First-principles data

Task: estimate the harmonic transition-state theory on r2SCAN+rVV10//rev-vdW-DF2 result for the reaction MoI* → Mo* + I* on Mo(110) (remark: the same calculation in rev-vdW-DF2 missed its lab check on barriers).
Answer: log10 of the forward rate constant in s⁻¹ (200 °C) 10.3, log10 of the forward rate constant in s⁻¹ (300 °C) 10.6, log10 of the forward rate constant in s⁻¹ (400 °C) 10.8 and log10 of the backward rate constant in s⁻¹ (300 °C, per site at unit coverages) 9.7